HSE06 with spin-orbit coupling where it matters, over all directions predicts that AlGa2As3 (Imm2, No. 44) (carriers: electrons) has an electron effective mass m* of 0.09 m0.